Computed values

When the (100) orthorhombic Tl2AlSe2Br surface in #66 is calculated with r2SCAN+rVV10, the surface energy per unit area is 0.33 J m-2.